## zinc-blende ZnS, Ag$_{Zn}$, most stable geometry for each charge state
HSE results
remark: not checked against measurements
CTL (+1/0) referenced to the valence band edge, cell volume changed hydrostatically by +1.5%: 0.021 eV